SrSeO4 (P21/c), F on O's site, site 4e at 0.33 0.61 0.02
functional: DD-RSH-CAM
transition level ε(+/-) measured from the VBM: 4.74 eV
transition level ε(+/-) measured down from the CBM: 3.91 eV

sillenite-type Bi₁₂GeO₂₀, Pb_Bi
functional: r²SCAN with HSE06 band edges
remark: further charges may be stable
transition level ε(+/-) measured from the VBM: 0.98 eV
transition level ε(+/-) measured down from the CBM: 2.65 eV